## B2 YRh (space group Pm-3m), isolated Sb solute atom
DFT-r2SCAN results
heat of solution of Sb on Rh's site: -0.81 eV
heat of solution of Sb on Rh's site at saturation: 1.67 eV
change of volume by one atom of Sb on Rh's site: 13.5 Å³
binding energy of Sb on Rh's site with a vacancy: 0.28 eV